{"formula": "amorphous In-Zn oxide (In:Zn = 2:1)", "case": "interstitial H (charge 0; as H on metal; nearest metals Zn at 1.8 Å, Zn at 1.9 Å, Zn at 2.4 Å, In at 2.6 Å and In at 2.9 Å)", "xc": "HSE06", "remark": "not checked against measurements; a learned potential made the glass; the structure isn't a minimum in HSE06", "½[ε(q+1/q) − ε(q/q−1)], positive if this form is never stable, counting only the hydride at -1 [eV]": 2.13}